DFT results

| Compound | Method | Remark | Result |
|---|---|---|---|
| amorphous Al70Si14Hf9La7 oxynitride with 16% N | r2SCAN+rVV10 | a learned potential made the glass | mean Born effective charge (BEC) on aluminum atoms 2.76 e; mean Born effective charge (BEC) on hafnium atoms 4.44 e; mean Born effective charge (BEC) on lanthanum atoms 4.00 e; mean Born effective charge (BEC) on nitrogen atoms -2.27 e; mean Born effective charge (BEC) on oxygen atoms -1.99 e; mean Born effective charge (BEC) on silicon atoms 3.16 e |
| non-crystalline Si₀.₉₅B₀.₀₅O₁.₈₃N₀.₁ | r2SCAN+rVV10 | a learned potential made the glass; the cells have voids | mean Born effective charge (BEC) on boron atoms 2.21 e; mean Born effective charge (BEC) on nitrogen atoms -1.85 e; mean Born effective charge (BEC) on oxygen atoms -1.61 e; mean Born effective charge (BEC) on silicon atoms 3.18 e |
| non-crystalline TiO₂-Al₂O₃ (molar ratio 75.8:24.2) | r2SCAN+rVV10 | a learned potential made the glass | mean Born effective charge (BEC) on aluminum atoms 3.26 e; mean Born effective charge (BEC) on oxygen atoms -2.36 e; mean Born effective charge (BEC) on titanium atoms 4.89 e |
| non-crystalline N₅₅Si₄₅ (3.076 g/cc) | r2SCAN+rVV10 | a learned potential made the glass | mean Born effective charge (BEC) on nitrogen atoms -2.59 e; mean Born effective charge (BEC) on silicon atoms 3.16 e |
| amorphous Sb29Ge21S50 | r2SCAN+rVV10 | a learned potential made the glass | mean Born effective charge (BEC) on germanium atoms 2.41 e; mean Born effective charge (BEC) on sulfur atoms -1.98 e; mean Born effective charge (BEC) on antimony atoms 1.65 e |
| amorphous Zr90La10 oxynitride with 39% N | r2SCAN+rVV10 | a learned potential made the glass | mean Born effective charge (BEC) on lanthanum atoms 4.38 e; mean Born effective charge (BEC) on nitrogen atoms -3.41 e; mean Born effective charge (BEC) on oxygen atoms -2.78 e; mean Born effective charge (BEC) on zirconium atoms 5.00 e |
| a-SiO1.634N0.244 | r2SCAN+rVV10 | a learned potential made the glass | mean Born effective charge (BEC) on nitrogen atoms -1.94 e; mean Born effective charge (BEC) on oxygen atoms -1.66 e; mean Born effective charge (BEC) on silicon atoms 3.18 e |
| non-crystalline HfO₂-MgO (molar ratio 58:42) | r2SCAN+rVV10 | a learned potential made the glass | mean Born effective charge (BEC) on hafnium atoms 4.77 e; mean Born effective charge (BEC) on magnesium atoms 2.14 e; mean Born effective charge (BEC) on oxygen atoms -2.32 e |
| non-crystalline SnO₂-SiO₂ (molar ratio 71:29) | r2SCAN+rVV10 | a learned potential made the glass | mean Born effective charge (BEC) on oxygen atoms -1.90 e; mean Born effective charge (BEC) on silicon atoms 3.41 e; mean Born effective charge (BEC) on tin atoms 3.96 e |
| non-crystalline ZnO-Ga₂O₃-GeO₂ (molar ratio 72.2:11.1:16.7) | r2SCAN+rVV10 | a learned potential made the glass | mean Born effective charge (BEC) on gallium atoms 2.87 e; mean Born effective charge (BEC) on germanium atoms 3.29 e; mean Born effective charge (BEC) on oxygen atoms -1.96 e; mean Born effective charge (BEC) on zinc atoms 2.13 e |
| non-crystalline B₂O₃-GeO₂-SiO₂-ZnO (molar ratio 40.8:25.4:25.4:8.5) | r2SCAN+rVV10 | a learned potential made the glass; the cells have voids | mean Born effective charge (BEC) on boron atoms 2.21 e; mean Born effective charge (BEC) on germanium atoms 3.22 e; mean Born effective charge (BEC) on oxygen atoms -1.56 e; mean Born effective charge (BEC) on silicon atoms 3.25 e; mean Born effective charge (BEC) on zinc atoms 1.89 e |
| non-crystalline Si₀.₇Y₀.₂₄Al₀.₀₆O₀.₇₄N₀.₇₄ | r2SCAN+rVV10 | a learned potential made the glass | mean Born effective charge (BEC) on aluminum atoms 2.79 e; mean Born effective charge (BEC) on nitrogen atoms -2.37 e; mean Born effective charge (BEC) on oxygen atoms -2.04 e; mean Born effective charge (BEC) on silicon atoms 3.17 e; mean Born effective charge (BEC) on yttrium atoms 3.70 e |
| non-crystalline Se₄₂S₂₄Ge₂₃Sb₁₁ | r2SCAN+rVV10 | a learned potential made the glass | mean Born effective charge (BEC) on germanium atoms 2.57 e; mean Born effective charge (BEC) on sulfur atoms -1.56 e; mean Born effective charge (BEC) on antimony atoms 2.74 e; mean Born effective charge (BEC) on selenium atoms -1.21 e |
| non-crystalline In₂O₃-ZnO-MgO-Ga₂O₃ (molar ratio 40.3:28.8:27.3:3.6) | r2SCAN+rVV10 | a learned potential made the glass | mean Born effective charge (BEC) on gallium atoms 2.82 e; mean Born effective charge (BEC) on indium atoms 3.18 e; mean Born effective charge (BEC) on magnesium atoms 2.05 e; mean Born effective charge (BEC) on oxygen atoms -2.10 e; mean Born effective charge (BEC) on zinc atoms 2.08 e |
| amorphous Al56Lu33Ti11 oxide | r2SCAN+rVV10 | a learned potential made the glass | mean Born effective charge (BEC) on aluminum atoms 2.81 e; mean Born effective charge (BEC) on lutetium atoms 3.57 e; mean Born effective charge (BEC) on oxygen atoms -2.08 e; mean Born effective charge (BEC) on titanium atoms 4.27 e |
| amorphous B45Si32Zr23 oxynitride with 20% N | r2SCAN+rVV10 | a learned potential made the glass | mean Born effective charge (BEC) on boron atoms 2.26 e; mean Born effective charge (BEC) on nitrogen atoms -2.18 e; mean Born effective charge (BEC) on oxygen atoms -1.91 e; mean Born effective charge (BEC) on silicon atoms 3.45 e; mean Born effective charge (BEC) on zirconium atoms 4.62 e |
| non-crystalline SiO₂-ZrO₂-ZnO (molar ratio 66:23:11) | r2SCAN+rVV10 | a learned potential made the glass | mean Born effective charge (BEC) on oxygen atoms -1.85 e; mean Born effective charge (BEC) on silicon atoms 3.40 e; mean Born effective charge (BEC) on zinc atoms 2.04 e; mean Born effective charge (BEC) on zirconium atoms 4.44 e |
| non-crystalline Si₀.₆₈Ca₀.₃₂O₁.₁₆N₀.₃₅ | r2SCAN+rVV10 | a learned potential made the glass | mean Born effective charge (BEC) on calcium atoms 2.38 e; mean Born effective charge (BEC) on nitrogen atoms -2.15 e; mean Born effective charge (BEC) on oxygen atoms -1.83 e; mean Born effective charge (BEC) on silicon atoms 3.10 e |
| amorphous Zn60Al40 oxide | r2SCAN+rVV10 | a learned potential made the glass | mean Born effective charge (BEC) on aluminum atoms 2.70 e; mean Born effective charge (BEC) on oxygen atoms -1.92 e; mean Born effective charge (BEC) on zinc atoms 2.06 e |
| non-crystalline ZrO₂-doped SiO₂ (5 mol% ZrO₂) | r2SCAN+rVV10 | a learned potential made the glass | mean Born effective charge (BEC) on oxygen atoms -1.64 e; mean Born effective charge (BEC) on silicon atoms 3.24 e; mean Born effective charge (BEC) on zirconium atoms 4.16 e |
| non-crystalline In₂O₃-GeO₂-SiO₂-ZnO (molar ratio 34.2:29.5:18.8:17.4) | r2SCAN+rVV10 | a learned potential made the glass | mean Born effective charge (BEC) on germanium atoms 3.44 e; mean Born effective charge (BEC) on indium atoms 3.26 e; mean Born effective charge (BEC) on oxygen atoms -1.95 e; mean Born effective charge (BEC) on silicon atoms 3.25 e; mean Born effective charge (BEC) on zinc atoms 2.16 e |
| amorphous Ta80Al12Nb8 oxide | r2SCAN+rVV10 | a learned potential made the glass | mean Born effective charge (BEC) on aluminum atoms 3.43 e; mean Born effective charge (BEC) on niobium atoms 5.53 e; mean Born effective charge (BEC) on oxygen atoms -2.42 e; mean Born effective charge (BEC) on tantalum atoms 6.07 e |
| non-crystalline ZrO₂-TeO₂ (molar ratio 42:58) | r2SCAN+rVV10 | a learned potential made the glass | mean Born effective charge (BEC) on oxygen atoms -2.28 e; mean Born effective charge (BEC) on tellurium atoms 4.03 e; mean Born effective charge (BEC) on zirconium atoms 5.26 e |
| non-crystalline Si₀.₆₂Mg₀.₁₇Ba₀.₁₁Al₀.₁O₁.₂₁N₀.₃ | r2SCAN+rVV10 | a learned potential made the glass | mean Born effective charge (BEC) on aluminum atoms 2.69 e; mean Born effective charge (BEC) on barium atoms 2.65 e; mean Born effective charge (BEC) on magnesium atoms 2.02 e; mean Born effective charge (BEC) on nitrogen atoms -2.09 e; mean Born effective charge (BEC) on oxygen atoms -1.80 e; mean Born effective charge (BEC) on silicon atoms 3.08 e |